Pt1 Si2 Ta1 in Pmn2$_{1}$, #31
functional: rVV10
D(E) averaged from about 0.2 eV below to about 0.2 eV above E$_{F}$: 0.532 states/eV per atom

Hf5 S6 Se4 in P$\bar{3}$m1, #164, P-3m1 order with 40% unlike pairs
functional: PET-MAD-S 1.6+D3(BJ) (machine-learned potential)
V/N: 23.4 Å^3/atom

cadmium chloride in R$\bar{3}$m, #166
functional: r²SCAN+D3(BJ)-ATM
remark: without LO-TO splitting
top zone-centre optical mode: 230 cm^-1

Ge2 O6 Zr1 in C222, #21
functional: HSE06@PBE
computed band gap E$_{g}$: 5.98 eV

O6 Pb2 Sn1 Ti1 in Pm, #6
functional: WC
computed band gap E$_{g}$: 1.75 eV

Co3 Pd2 in I4/mmm, #139, no spin
functional: GGA-PBE
remark: doubtful: it includes the strain energy of another functional's geometry
ΔE vs. the FM-initialized calculation: 374.4 meV per Co atom

Mg3CdZn2S6 in P3m1
functional: MACE-MPA-0+D3(BJ) (machine-learned potential)
bulk elastic modulus: 65 GPa

O4 Pd3 Zn1 in Pm$\bar{3}$n, #223
functional: PBE+rVV10L
D(E) averaged from about 0.4 eV below to about 0.4 eV above E$_{F}$: 0.222 states/eV per atom

SiGe in P21/m
functional: GW (G0W0@PBEsol)
computed E$_{g}$^dir: 1.044 eV

Ge2SSe, sheet, +2% uniaxial strain in its plane, at right angles to a shortest lattice vector, other dimensions held
functional: GLLB-SC
computed band gap E$_{g}$: 1.94 eV

S4 Ti1 Zr1 in P3m1, #156
functional: PBE+D3(BJ)
computed E$_{g}$^dir: 0.406 eV

Sn2PbSi5 in Cmm2, on the lattice of Sn2GeSi5
functional: GGA-PBE
mean nearest-neighbour (NN) spacing: 2.441 angstrom
mean distance d$_{avg}$ of the 4 nearest atoms from the Pb site: 2.660 angstrom

Al1 In1 Sb2 in P$\bar{4}$m2, #115, -1% uniaxial strain along [100]
functional: GGA-PBE
conduction-band effective mass: 0.03 mₑ

C1 Hf1 N1 Nb1 in R3m, #160
functional: LDA
computed band gap E$_{g}$: 0.00 eV

Pb2ZrHfO6 in Pmm2
functional: vdW-DF-cx
remark: doubtful: it includes the strain energy of another functional's geometry
formation energy from the elements: -2.80 eV/atom

Bi4 P2 Se1 Te5 in P3m1, #156, +1% biaxial strain in the (10-10) plane
functional: GGA-PBEsol
V/N: 29.3 Å^3/atom

zinc fluoride in Fm$\bar{3}$m, #225
functional: GW (G0W0@PBE)
computed band gap E$_{g}$: 6.19 eV
experiment: ZnF2 (P42/mnm): band gap = 7.0 eV

Ge4 Pb1 Si7 in Cm, #8
functional: GFN1-xTB (tight binding)
remark: without LO-TO splitting
top zone-centre optical mode: 436 cm^-1

Ag2 Al1 Cu1 in I$\bar{4}$m2, #119
functional: MACE-MPA-0 (machine-learned potential)
V/N: 15.6 Å^3/atom

Hf2 O8 Ti1 Zr1 in P2/m, #10, +1.5% uniaxial strain along [001], other dimensions held
functional: GGA-PBEsol
remark: doubtful
conduction-band effective mass: 1.50 mₑ

rhombohedral antimony, +1% biaxial strain in the (0001) plane
functional: r²SCAN+D4
remark: doubtful: the k-mesh, or the interpolation on it, may be too coarse
D(E) averaged from about 0.2 eV below to about 0.2 eV above E$_{F}$: 0.065 states/eV per atom

antiperovskite MgCo3C in Pm-3m
functional: PW91
remark: doubtful
D(E) averaged from about 0.2 eV below to about 0.2 eV above E$_{F}$: 0.692 states/eV per atom
spin polarization ratio near the Fermi energy: -59.78 %

anhydrite (calcium sulfate), +1% biaxial strain in the (100) plane, other dimensions held
functional: GGA-PBEsol
computed E$_{g}$^dir: 6.450 eV

Cd1 Se2 Zn1 in P3m1, #156
functional: PET-MAD-S 1.6 (machine-learned potential)
lowest zone-centre optic mode frequency (negative when imaginary): 43.93 cm^-1